Computed values

compound; space group; system; functional; remark; result; experiment
Pt₉CdIn₂; P3̄m1, #164; -; r2SCAN; -; "D(E) averaged from about 0.4 eV below to about 0.4 eV above EF 0.717 states/eV per atom; highest Γ-point phonon frequency of the simulation cell 183.8 cm-1; Pt₃In–Pt₃Cd mixing energy (Pm3̄m endmembers as reference) 0.620 meV atom⁻¹"; -
wurtzite boron nitride; -; -1.2% uniaxial strain along [1-100]; PBEsol on HSE06 bands+SOC; -; "isotropic average of the electron mobility at T = 300 K 2714 cm2/V·s; electron mobility μe in the loading direction at T = 300 K 2743 cm2/V·s; μn (⊥ stress, avg., 300 K) 2699 cm2/V·s; orientation-averaged mobility of holes at 300 K 751.4 cm2/V·s; hole mobility along the stress direction at 300 K 1297 cm2/V·s; mean hole mobility transverse to the applied stress at 300 K 478.7 cm2/V·s"; unstrained BN (cubic, F-43m): electron mobility 200 cm²/(V s) (300 K), hole mobility 500 cm²/(V s) (300 K)
MgCdZnS₃; R3m, #160; -; SevenNet-l3i5+D3(BJ) (machine-learned potential); -; enthalpy of formation -1.00 eV/atom; -
HfTi2ZrO8; Imm2; -; PBEsol; -; calculated band gap 2.34 eV; -
Mg₂Y₂LuIn; P3̄m1, #164; +0.75% biaxial strain in the (0001) plane; PET-OMAD-S (machine-learned potential); -; mean atomic volume 25.8 Å^3/atom; -
IrPt2Ni; Pmmm; -; PBEsol; without LO-TO splitting; top zone-centre optical mode 215 cm-1; -
MgCu₃B; Pm3̄m, #221; -; MACE-MPA-0 (machine-learned potential); -; frequency of the lowest Γ-point optical mode (negative values denote imaginary frequencies) 36.37 cm-1; -
La₂YScO₆; R3, #146; -; r²SCAN+D3(BJ); -; εs 20.2; -
Mg₂NiSi; P6₃/mmc, #194; -; r²SCAN+rVV10; -; enthalpy of formation -0.27 eV/atom; -
La₂AgGa₃; Cm, #8; -; r2SCAN; -; "D(E) averaged from about 0.2 eV below to about 0.2 eV above EF 0.398 states/eV per atom; polarization-averaged intraband plasma energy 2.219 eV; direction-averaged ρλ 43.11 10⁻¹⁶ Ω m²"; -
Cs₂LiInF₆; P3̄m1, #164; -; vdW-DF-cx; -; frequency of the lowest Γ-point optical mode (negative values denote imaginary frequencies) 43.31 cm-1; -
SrGaAlTeSe₃; Aem2, #39; -; PBEsol; -; "polycrystalline shear wave velocity 1.979 km/s; elastic Debye temperature θD 216.6 K"; -
BaSr₂Ga; P4mm, #99; -; PET-OMAD-S (machine-learned potential); -; enthalpy of formation -0.19 eV/atom; -
In₇Zn₂; P3̄1m, #162; on the lattice of In7Pb2; HSE12s; -; calculated band gap 0.00 eV; -
MgZn4O5; I4/mmm; -; PET-OMAD-S (machine-learned potential); -; mean atomic volume 9.6 Å^3/atom; -
FePd₂Cu; P4/mmm, #123; -1.5% uniaxial strain along [001]; r²SCAN+rVV10; -; total magnetic moment per atom 0.94 Bohr magnetons per atom; -